Calculated properties

Task: estimate the r²SCAN result for KMn2SbTe (I4mm, #107).
Answer: maximum local magnetic moment 4.19 μB, μ_0M_s 0.00 T and lowest energy among non-FM spin configurations, referenced to FM -333 meV per magnetic atom